Within DFT (r2SCAN), Hf2N2Sb (C2/m) is found to have a shear modulus of 47 GPa and a Young's modulus of 123 GPa. Within DFT (r2SCAN), N2TaZr (P63/mmc) is found to have a shear modulus of 146 GPa and a Young's modulus of 377 GPa. Within DFT (r2SCAN), Al2Na3O12P3 (Ia-3d) is found to have a shear modulus of 90 GPa and a Young's modulus of 223 GPa. Within DFT (r2SCAN), AlMg2O5Sc (R3m) is found to have a shear modulus of 69 GPa and a Young's modulus of 182 GPa. Within DFT (r2SCAN), NbPS (Immm) is found to have a shear modulus of 84 GPa and a Young's modulus of 212 GPa. CuGe4LaNiY5 (P2/c) was studied in DFT (r2SCAN), where its shear modulus equals 36 GPa and its Young's modulus equals 93 GPa. Within DFT (r2SCAN), Cr5MgMnTe8 (C2/m) is found to have a shear modulus of 26 GPa and a Young's modulus of 68 GPa. Co2DyGa (Pmma) was studied in DFT (r2SCAN), where its shear modulus equals 48 GPa and its Young's modulus equals 125 GPa.